DFT results

BeZn3Se3Te in P3m1 / PET-MAD-S 1.6 (machine-learned potential) / κl,avg (300 K): 10.54 W/(m·K) / lattice thermal conductivity perpendicular to the c axis at 300 K: 11.42 W/(m·K) / κL along the c axis at 300 K: 8.788 W/(m·K) / directionally averaged lattice thermal conductivity at 300 K without isotope scattering: 10.95 W/(m·K)
spinel CdGa2O4 in Fd-3m / PET-OMat-S (machine-learned potential) / κl,avg (300 K): 9.216 W/(m·K) / directionally averaged lattice thermal conductivity at 300 K without isotope scattering: 9.317 W/(m·K)
Ga2Al3N5 in I4/mmm, shear strain of +3.6% between the [110] and [001] directions / PET-MAD-S 1.6 (machine-learned potential) / κl,avg (300 K): 16.87 W/(m·K) / lattice thermal conductivity perpendicular to the c axis at 300 K: 18.78 W/(m·K) / directionally averaged lattice thermal conductivity at 300 K without isotope scattering: 16.94 W/(m·K)
zinc-blende CdO / r2SCAN / κl,avg (300 K): 15.93 W/(m·K) / directionally averaged lattice thermal conductivity at 300 K without isotope scattering: 16.50 W/(m·K)
elpasolite Cs2NaYF6 in Fm-3m / r2SCAN / κl,avg (300 K): 1.100 W/(m·K) / directionally averaged lattice thermal conductivity at 300 K without isotope scattering: 1.100 W/(m·K)
wurtzite AlP / r2SCAN / κl,avg (300 K): 98.74 W/(m·K) / lattice thermal conductivity perpendicular to the c axis at 300 K: 101.6 W/(m·K) / κL along the c axis at 300 K: 93.10 W/(m·K) / directionally averaged lattice thermal conductivity at 300 K without isotope scattering: 98.74 W/(m·K) [experimental value: AlP (zincblende, F-43m): thermal conductivity 90 W/(m K) (298 K)]
B3PAsSb in Cm, +1.6% [100] uniaxial strain / PET-OMAD-S (machine-learned potential) / κl,avg (300 K): 131.1 W/(m·K) / directionally averaged lattice thermal conductivity at 300 K without isotope scattering: 146.2 W/(m·K)
InAl3P4 in P-4m2, at 0.5 GPa / PET-OMat-S+D3(BJ) (machine-learned potential) / κl,avg (300 K): 27.90 W/(m·K) / lattice thermal conductivity perpendicular to the c axis at 300 K: 33.68 W/(m·K) / κL along the c axis at 300 K: 16.33 W/(m·K) / directionally averaged lattice thermal conductivity at 300 K without isotope scattering: 27.95 W/(m·K)
BeZnS2 in Pmn2_1 / r2SCAN / κl,avg (300 K): 19.37 W/(m·K) / directionally averaged lattice thermal conductivity at 300 K without isotope scattering: 20.28 W/(m·K)
2H-SiC in P63mc, +1% uniaxial strain along [11-20] / PET-MAD-S 1.6 (machine-learned potential) / κl,avg (300 K): 426.4 W/(m·K) / lattice thermal conductivity perpendicular to the c axis at 300 K: 447.6 W/(m·K) / κL along the c axis at 300 K: 383.9 W/(m·K) / directionally averaged lattice thermal conductivity at 300 K without isotope scattering: 467.1 W/(m·K) [experimental value: unstrained SiC (4H, P63mc): thermal conductivity 490 W/(m K) (298 K, high purity), thermal conductivity 345 W/(m K) (single crystal, along c, 300 K, semi-insulating); unstrained SiC (hexagonal α, P63mc): thermal conductivity 490 W/(m K) (single crystal, in the basal plane, 298 K)]
AlBN2 in R3m, at 6 GPa / PET-OMat-S (machine-learned potential) / κl,avg (300 K): 36.39 W/(m·K) / lattice thermal conductivity perpendicular to the c axis at 300 K: 31.32 W/(m·K) / κL along the c axis at 300 K: 46.53 W/(m·K) / directionally averaged lattice thermal conductivity at 300 K without isotope scattering: 36.84 W/(m·K)
NaTaO3 in R-3 / PET-OMat-S (machine-learned potential) / κl,avg (300 K): 4.155 W/(m·K) / lattice thermal conductivity perpendicular to the c axis at 300 K: 5.214 W/(m·K) / κL along the c axis at 300 K: 2.036 W/(m·K) / directionally averaged lattice thermal conductivity at 300 K without isotope scattering: 4.156 W/(m·K)